LDA predicts that PtCu (Pm-3m) has a mean density of states in a window of roughly ±0.2 eV centred on EF of 1.225 states/eV per atom and an average Fermi velocity of 3.065 10⁵ m/s.

TM predicts that MgNiCuZn (F-43m) (at 2.5 GPa) has a mean density of states in a window of roughly ±0.2 eV centred on EF of 0.410 states/eV per atom and an average Fermi velocity of 7.883 10⁵ m/s.

HSE predicts that CaF2-type PtAl2 (+1.2% uniaxial strain along [111]) has a mean density of states in a window of roughly ±0.2 eV centred on EF of 0.337 states/eV per atom, an average Fermi velocity of 11.71 10⁵ m/s, an energy difference ΔE with respect to the unstrained lattice of 1.498 meV/atom and a uniaxial tensile stress (negative in compression) of 2.111 GPa.

r²SCAN+SOC gives ScZrSnN (P-3m1) a mean density of states in a window of roughly ±0.2 eV centred on EF of 0.330 states/eV per atom.

r²SCAN+rVV10 predicts that YNi2B2C (I4/mmm) (-1.2% biaxial strain in the (100) plane) has a mean density of states in a window of roughly ±0.2 eV centred on EF of 0.463 states/eV per atom.

LDA predicts that MgCoSb (F-43m) has a mean density of states in a window of roughly ±0.2 eV centred on EF of 0.846 states/eV per atom, an average Fermi velocity of 4.689 10⁵ m/s, a Hill shear modulus of 50.34 GPa, a polycrystalline Young's modulus (Hill) of 130.6 GPa, an elastic modulus C11 of 181.8 GPa and an elastic modulus C12 of 69.70 GPa.

r²SCAN gives Mo3AlGa2Sb3 (Fmm2) (-2.4% biaxial strain in the (100) plane, other dimensions held) a mean density of states in a window of roughly ±0.2 eV centred on EF of 0.096 states/eV per atom, an energy difference ΔE with respect to the unstrained lattice of 26.71 meV/atom and a ⟨σ∥⟩ (tension positive) of -11.16 GPa.

SCAN predicts that RbZnBi (P-6m2) has a mean density of states in a window of roughly ±0.2 eV centred on EF of 0.057 states/eV per atom.

HSE gives CaYAu2Ga4 (Amm2) a mean density of states in a window of roughly ±0.2 eV centred on EF of 0.185 states/eV per atom.

r²SCAN predicts that Ca2Bi3 (Immm) has a mean density of states in a window of roughly ±0.2 eV centred on EF of 0.422 states/eV per atom, a Hill shear modulus of 15.06 GPa, a polycrystalline Young's modulus (Hill) of 40.26 GPa, a Poisson's ratio from the Hill-averaged bulk and shear moduli of 0.336, a longitudinal wave velocity of the polycrystalline aggregate of 2.901 km s⁻¹ and a vt (polycrystal) of 1.441 km s⁻¹.

r²SCAN+SOC predicts that MoNbCSn (P-3m1) has a mean density of states in a window of roughly ±0.2 eV centred on EF of 0.547 states/eV per atom.

AM05 gives Sr2Au (Cmce) (remark: doubtful: it relaxed to a cell whose proportions differ from the given one's by over 8%) a mean density of states in a window of roughly ±0.2 eV centred on EF of 0.759 states/eV per atom.